Computed values

We ran ωB97M(2)//PBE0-D3(BJ) on the gas-phase reaction CoCl2(tmeda) → CoCl(tmeda) + Cl (tmeda: tetramethylethylenediamine) and found that its BDE at 298 K is 391.6 kJ/mol.
When the gas-phase reaction BMe3(PMe3) → BMe3 + PMe3 is calculated with ωB97M(2)//PBE0-D3(BJ) (remark: this method missed its lab check), the BDE at 298 K is 71.8 kJ/mol.
When the gas-phase reaction LaCp2(NHtBu) → LaCp2 + NHtBu is calculated with ωB97M(2)//PBE0-D3(BJ) (remark: not checked against measurements), the BDE at 298 K is 370.4 kJ/mol.
When the gas-phase reaction Bi(OtBu)3 → Bi(OtBu)2 + OtBu is calculated with r²SCAN-D4//PBE0-D3(BJ) (remark: not checked against measurements), the BDE at 298 K is 260.0 kJ/mol.
We ran PBE0-D3(BJ) on the gas-phase reaction GaMe2(OEt) → GaMe2 + OEt (remark: not checked against measurements) and found that its BDE at 298 K is 376.2 kJ/mol and its entropy change of the reaction at 298 K and 1 bar is 180 J/(mol K).
When the gas-phase reaction MoEt6 → MoEt5 + Et is calculated with r²SCAN-D4//PBE0-D3(BJ), the BDE at 298 K is 71.7 kJ/mol.
We ran r²SCAN-D4//PBE0-D3(BJ) on the gas-phase reaction GeH2(PH3) → GeH2 + PH3 (remark: not checked against measurements) and found that its BDE at 298 K is 104.7 kJ/mol.
We ran ωB97M(2)//PBE0-D3(BJ) on the gas-phase reaction AlI2 → AlI + I (remark: not checked against measurements) and found that its BDE at 298 K is 152.0 kJ/mol.
We ran ωB97M(2)//PBE0-D3(BJ) on the gas-phase reaction GeCl3(NMe2) → GeCl2(NMe2) + Cl and found that its BDE at 298 K is 375.1 kJ/mol.
We ran r²SCAN-D4//PBE0-D3(BJ) on the gas-phase reaction SiMeF3 → SiMeF2 + F and found that its BDE at 298 K is 669.1 kJ/mol.
We ran ωB97M-V//PBE0-D3(BJ) on the gas-phase reaction Ga(nacnac) → Ga + nacnac (nacnac: N,N'-dimethyl-2,4-pentanediiminato) (remark: not checked against measurements) and found that its BDE at 298 K is 383.9 kJ/mol, its reaction free energy at 298 K and 1 bar is 335 kJ/mol, its reaction free energy at 500 K and 1 bar is 302 kJ/mol and its reaction free energy at 700 K and 1 bar is 269 kJ/mol.
We ran ωB97M(2)//PBE0-D3(BJ) on the gas-phase reaction Zn(vinyl)Cl → ZnCl + vinyl (remark: not checked against measurements) and found that its BDE at 298 K is 346.5 kJ/mol.
When the gas-phase reaction ZnI → Zn + I is calculated with CCSD(T)//PBE0-D3(BJ), the BDE at 298 K is 98.0 kJ/mol.
We ran CCSD(T)//PBE0-D3(BJ) on the gas-phase reaction WF5(NH2) → WF5 + NH2 (remark: not checked against measurements) and found that its BDE at 298 K is 333.9 kJ/mol.
We ran ωB97M-V//PBE0-D3(BJ) on the gas-phase reaction GeEt3 → GeEt2 + Et and found that its BDE at 298 K is 187.3 kJ/mol, its reaction free energy at 298 K and 1 bar is 131 kJ/mol, its reaction free energy at 500 K and 1 bar is 92 kJ/mol and its reaction free energy at 700 K and 1 bar is 54 kJ/mol.
We ran r²SCAN-D4//PBE0-D3(BJ) on the gas-phase reaction Rh(allyl)(chd) → Rh(allyl) + chd (chd: 1,3-cyclohexadiene) (remark: not checked against measurements) and found that its BDE at 298 K is 259.7 kJ/mol.